Simulation summary

YBC [C2/m] / DFT (r2SCAN) / first-neighbor distance r(B–C): 1.43 Å / first-neighbor distance r(Y–C): 2.39 Å
ZrPbSr2O6 [P2_1/c] / DFT (r2SCAN) / first-neighbor distance r(Zr–O): 2.09 Å / first-neighbor distance r(Pb–O): 2.17 Å / first-neighbor distance r(Sr–O): 2.51 Å
In6PtSr2 [P-3m1] / DFT (r2SCAN) / first-neighbor distance r(Pt–In): 2.77 Å / first-neighbor distance r(Sr–In): 3.43 Å
Mg2RhAl3 [R-3m] / DFT (r2SCAN) / first-neighbor distance r(Rh–Al): 2.57 Å / first-neighbor distance r(Mg–Al): 2.97 Å
GaIn2Se4 [I-42m] / r²SCAN+rVV10 / first-neighbor distance r(Ga–Se): 2.41 Å / first-neighbor distance r(In–Se): 2.68 Å
CuRhNb2 [P4/mmm] / DFT (r2SCAN) / Nb–Nb nearest-neighbor distance: 2.76 Å / first-neighbor distance r(Rh–Cu): 2.76 Å
C13H16N4O5 [Cc] / r²SCAN+rVV10 / first-neighbor distance r(H–O): 0.97 Å / first-neighbor distance r(H–N): 1.02 Å / first-neighbor distance r(C–H): 1.08 Å / first-neighbor distance r(C–O): 1.23 Å / first-neighbor distance r(C–N): 1.33 Å
C13H11NSSe [P-1] / r²SCAN+rVV10 / first-neighbor distance r(C–H): 1.08 Å / C–C nearest-neighbor distance: 1.21 Å / first-neighbor distance r(C–N): 1.31 Å / first-neighbor distance r(C–S): 1.75 Å / first-neighbor distance r(C–Se): 1.92 Å
Al2RuNi [P4/mmm] / DFT (r2SCAN) / first-neighbor distance r(Ni–Al): 2.53 Å / first-neighbor distance r(Ru–Al): 2.53 Å
InMg5Y4 [C2/m] / DFT (r2SCAN) / first-neighbor distance r(Y–Mg): 3.15 Å / first-neighbor distance r(Y–In): 3.18 Å / Mg–Mg nearest-neighbor distance: 3.19 Å
AcCu3Tl2F12 [R-3m] / DFT (r2SCAN) / first-neighbor distance r(Cu–F): 1.88 Å / first-neighbor distance r(Tl–F): 2.58 Å / first-neighbor distance r(Ac–F): 2.60 Å
Sc2TbLi3Se6 [C2/m] / DFT (r2SCAN) / first-neighbor distance r(Li–Se): 2.72 Å / first-neighbor distance r(Sc–Se): 2.72 Å / first-neighbor distance r(Tb–Se): 2.84 Å
AgCu3Sr2P4 [P-4m2] / DFT (r2SCAN) / first-neighbor distance r(Cu–P): 2.38 Å / first-neighbor distance r(Ag–P): 2.55 Å / first-neighbor distance r(Sr–P): 3.18 Å
Os2U [Fd-3m] / DFT (r2SCAN) / Os–Os nearest-neighbor distance: 2.66 Å / first-neighbor distance r(U–Os): 3.12 Å
NdLaNa2Se4 [P2/m] / r²SCAN+rVV10 / first-neighbor distance r(Nd–Se): 2.96 Å / first-neighbor distance r(La–Se): 3.00 Å / first-neighbor distance r(Na–Se): 3.03 Å
AgCu2TeSe [P21/m] / DFT (r2SCAN) / first-neighbor distance r(Cu–Se): 2.44 Å / first-neighbor distance r(Cu–Te): 2.62 Å / first-neighbor distance r(Ag–Cu): 2.76 Å
Hf3CBi [Cmcm] / DFT (r2SCAN) / first-neighbor distance r(Hf–C): 2.27 Å / first-neighbor distance r(Hf–Bi): 2.99 Å
Ra2TeF2 [I4/mmm] / r²SCAN+rVV10 / first-neighbor distance r(Ra–F): 2.72 Å / first-neighbor distance r(Ra–Te): 3.76 Å
CoNi2AgF8 [Cmmm] / r²SCAN+U / first-neighbor distance r(Ni–F): 1.97 Å / first-neighbor distance r(Co–F): 2.00 Å / first-neighbor distance r(Ag–F): 2.11 Å
Sn2IrLa2 [C2/m] / DFT (r2SCAN) / first-neighbor distance r(Ir–Sn): 2.71 Å / first-neighbor distance r(La–Ir): 3.12 Å
AuBaSb [P-6m2] / r²SCAN+rVV10 / first-neighbor distance r(Au–Sb): 2.74 Å / first-neighbor distance r(Ba–Au): 3.62 Å
AgCs5O2Se [P4/mmm] / r²SCAN+rVV10 / first-neighbor distance r(Ag–O): 2.00 Å / first-neighbor distance r(Cs–O): 2.87 Å / first-neighbor distance r(Cs–Se): 3.82 Å
AlAuPd2 [P4/mmm] / DFT (r2SCAN) / first-neighbor distance r(Pd–Al): 2.75 Å / first-neighbor distance r(Pd–Au): 2.75 Å
RuMoLaP2 [I-4m2] / DFT (r2SCAN) / first-neighbor distance r(Mo–P): 2.36 Å / first-neighbor distance r(Ru–P): 2.36 Å / first-neighbor distance r(La–P): 3.32 Å
ScMnRbF6 [P312] / r²SCAN+U / first-neighbor distance r(Sc–F): 2.02 Å / first-neighbor distance r(Mn–F): 2.13 Å / first-neighbor distance r(Rb–F): 2.84 Å
PuCeNaCl6 [P4_2nm] / r²SCAN+U / first-neighbor distance r(Ce–Cl): 2.81 Å / first-neighbor distance r(Na–Cl): 2.82 Å / first-neighbor distance r(Pu–Cl): 2.84 Å
ZnMg14CaO16 [P4/mmm] / DFT (r2SCAN) / first-neighbor distance r(Mg–O): 2.01 Å / first-neighbor distance r(Zn–O): 2.13 Å / first-neighbor distance r(Ca–O): 2.14 Å
U3Na2Po6 [C2/m] / r²SCAN+rVV10 / first-neighbor distance r(U–Po): 3.20 Å / first-neighbor distance r(Na–Po): 3.26 Å
CeAsO4 [P21/c] / r²SCAN+U / first-neighbor distance r(As–O): 1.68 Å / first-neighbor distance r(Ce–O): 2.47 Å
Fe3S4 [P-1] / DFT (r2SCAN) / first-neighbor distance r(Fe–S): 2.23 Å
Ba3MnTi2O9 [P63mc] / r²SCAN+U / first-neighbor distance r(Mn–O): 1.87 Å / first-neighbor distance r(Ti–O): 1.89 Å / first-neighbor distance r(Ba–O): 2.75 Å
CaFeSiO5 [C2/c] / r²SCAN+U / first-neighbor distance r(Si–O): 1.62 Å / first-neighbor distance r(Fe–O): 1.81 Å / first-neighbor distance r(Ca–O): 2.30 Å